DFT results

cubic Ta3CrRu4 (space group No. 229)
functional: GGA-PBEsol
density: 13.88 g/cm³
mean distance to the nearest neighbour: 2.687 Å
lattice constant a: 6.206 Å
mean distance from the Ta site to its 8 nearest neighbours: 2.687 Å

VMo3 (space group Fm-3m)
functional: rSCAN
volume: 15.0 Å³/atom

rhombohedral Ta2ZnC (space group No. 166)
functional: GGA-PBEsol
energy of formation: -0.41 eV/atom

monoclinic In2GaAlAs4 (space group No. 8)
functional: r²SCAN
energy of formation: -0.44 eV/atom

tetragonal Sr3AsClBr2 (space group No. 123)
functional: HSEsol
bulk modulus: 34 GPa

Sr2MgCu (space group P4mm)
functional: GGA-PBEsol
elastic constant C13: 16.53 GPa
elastic constant C33: 39.78 GPa
elastic constant C44: 13.11 GPa
Drude plasma energy (mean over directions): 3.752 eV
Drude plasma energy (in the basal plane): 3.613 eV
Drude plasma energy (along c): 4.017 eV

orthorhombic InAl4N5 (space group No. 44)
functional: r²SCAN
shear modulus (Hill average): 112.6 GPa
Young's modulus (Hill average): 283.3 GPa
Poisson's ratio (Hill average): 0.258
Vickers hardness (empirical estimate): 17.01 GPa
longitudinal speed of sound in a polycrystal: 8.952 km/s

tetragonal AcZn2PN4 (space group No. 121)
functional: r²SCAN
energy of formation: -0.81 eV/atom

cubic NaLaRuH6 (space group No. 216), +2.25% shear strain between [001] and [110]
functional: LDA
calculated band gap: 2.14 eV

monoclinic Sr2ZnNBi (space group No. 11)
functional: r²SCAN
hole mass (harmonic mean over directions): 0.115 m_e

LaAuO (space group P4/nmm)
functional: HISS
bulk modulus: 77 GPa

cubic BaSrZnMoO6 (space group No. 216)
functional: GGA-PBEsol
remark: doubtful
hole mass (harmonic mean over directions): 0.729 m_e